{"compound": "Pd3Au3Cu2", "space_group": "Immm", "system": "(100) surface, 9.8 Å film", "method": "HSE12", "remark": "doubtful: it includes the strain energy of another functional's geometry", "surface energy γ [J/m^2]": 1.4}
{"compound": "Zn4ScCa", "space_group": "F-43m, no. 216", "system": "Hf atom occupying a Sc lattice site (HfSc), 1 in every 4 substituted", "method": "r2SCAN+D3(BJ)+SOC", "energy of substitution [eV]": 0.9}
{"compound": "CsKZn2As2", "space_group": "P-3m1", "system": "(11-20) surface, 10.5 Å film", "method": "GGA-PBEsol", "surface energy γ [J/m^2]": 0.4}
{"compound": "HfSiO4 (hafnium silicate)", "space_group": "I41/amd, no. 141", "system": "vanadium atom occupying a Hf lattice site, dopant: V, 25%", "method": "HISS", "calculated largest eigenvalue gap in the neighborhood of the Fermi level [eV]": 4.256, "calculated highest occupied to lowest unoccupied eigenvalue gap [eV]": 4.256, "net μ_spin per cell [μ_B]": 1, "highest spin magnetic moment among all atomic sites [μ_B]": 0.968, "experiment": "undoped HfSiO4 (amorphous): band gap 6.0 eV"}
{"compound": "(010) Al5NAs4 surface", "space_group": "Cm, no. 8", "system": "7.7 Å thin film", "method": "WC", "remark": "doubtful: it includes the strain energy of another functional's geometry", "surface energy γ [J/m^2]": 0.7}
{"compound": "VCrB2", "space_group": "Amm2", "system": "neutral V vacancy, 28-atom cell, from the pure elements", "method": "rMS-RPBEl", "remark": "doubtful: it includes the strain energy of another functional's geometry", "formation energy [eV]": 3.7}
{"compound": "Cu3AsSe4", "space_group": "I-42m", "system": "W substituting for Cu (site 2 of 2), 1 in 12", "method": "vdW-DF3-opt2", "density of states within about 0.4 eV of the Fermi energy [states/eV per atom]": 0.404}
{"compound": "Ag2Au", "space_group": "I4/mmm, no. 139", "system": "neutral Au monovacancy (VAu), Au-rich limit, 27-atom supercell", "method": "DFT-LDA", "remark": "doubtful: it includes the strain energy of another functional's geometry", "formation energy [eV]": 1.5}
{"compound": "La2Se3 (lanthanum(III) selenide)", "space_group": "P21/m, no. 11", "system": "(010) facet, 10.6 Å thin film", "method": "HISS", "calculated minimum vertical band gap [eV]": 2.356, "experiment": "bulk La2Se3 (I-43d): band gap 2.3 eV"}
{"compound": "MoSc2CaO6", "space_group": "R3, no. 146", "system": "Cl atom occupying an O lattice site (ClO) (4-fold site), 1 in every 24 substituted", "method": "GGA-PBEsol", "remark": "doubtful", "calculated largest eigenvalue gap in the neighborhood of the Fermi level [eV]": 0.420}
{"compound": "Ag8Pt", "space_group": "I4/mmm, no. 139", "method": "SOGGA", "remark": "doubtful: it includes the strain energy of another functional's geometry", "formation energy from the elements [eV/atom]": 0.0}
{"compound": "CuZn8", "space_group": "I4/mmm", "system": "(100) surface, 8.0 Å film", "method": "HSE06 hybrid DFT", "electron work function [eV]": 4.1}
{"compound": "Nb5Te4", "space_group": "I4/m", "system": "Mn substituting for Nb (7-fold site), 1 in 15", "method": "HSE06 hybrid DFT", "energy of substitution [eV]": 0.3}
{"compound": "ZnPdRh2Sc4", "space_group": "R-3m, no. 166", "system": "neutral Zn monovacancy (VZn), supercell of 32 atoms", "method": "r2SCAN meta-GGA", "mean outward NN displacement Δr around the defect [Å]": -0.071, "largest atomic shift in the host crystal [Å]": 0.076}
{"compound": "Ta5Ti", "space_group": "P21/m, no. 11", "system": "Mo atom occupying a Ti lattice site (MoTi), 1 in every 4 substituted", "method": "HSE06 hybrid DFT", "energy of substitution [eV]": -0.7}
{"compound": "VMoW2S8", "space_group": "Imm2, no. 44", "system": "neutral S monovacancy (v_S) (site 4 of 4), supercell of 24 atoms", "method": "HSE06+D3(BJ)", "net μ_spin per cell [μ_B]": 1.909, "highest spin magnetic moment among all atomic sites [μ_B]": 1.118}
{"compound": "Bi2RhY", "space_group": "P4/nmm, no. 129", "system": "neutral Rh monovacancy (VRh), 32 atoms per supercell, pure elements as reference", "method": "DFT-LDA", "remark": "doubtful: it includes the strain energy of another functional's geometry", "formation energy [eV]": 0.3}
{"compound": "chalcopyrite magnesium germanium phosphide", "system": "As atom occupying a Ge lattice site (AsGe), 1 in every 8 substituted", "method": "MACE-MPA-0+D3(BJ) (machine-learned potential)", "energy of substitution [eV]": 0.8}
{"compound": "ordered In0.8Ga0.2P0.8As0.2", "space_group": "I-4m2, no. 119", "method": "GGA-PBEsol", "v_t (polycrystal) [km s⁻¹]": 2.622, "elastic Debye temperature θ_D [K]": 298.5}
{"compound": "Sr2Zn4InAl3", "space_group": "P-4m2", "system": "neutral Sr interstitial, 30-atom cell, from the pure elements", "method": "rev-vdW-DF2", "remark": "doubtful: it includes the strain energy of another functional's geometry", "formation energy [eV]": 3.3}
{"compound": "(101) Al3CuRh2 surface", "space_group": "P4/mmm, no. 123", "system": "11.2 Å thin film", "method": "vdW-DF-cx", "remark": "doubtful: it includes the strain energy of another functional's geometry", "surface energy γ [J/m^2]": 2.7}
{"compound": "(010) Cr2MnAg2S6 surface", "space_group": "C2/m, no. 12", "system": "10.2 Å thin film", "method": "HSE06 hybrid DFT", "surface energy γ [J/m^2]": 0.6}
{"compound": "β-aluminum titanate", "system": "Ir atom occupying an Al lattice site (IrAl), 1 in every 12 substituted", "method": "GW (G0W0@r2SCAN)", "calculated largest eigenvalue gap in the neighborhood of the Fermi level [eV]": 3.498, "calculated highest occupied to lowest unoccupied eigenvalue gap [eV]": 3.498}
{"compound": "Cu3GeO4", "system": "(010) slab, thickness: approx. 11 Å, indexing: ordered cell", "method": "GGA-PBEsol", "electron work function [eV]": 5.2}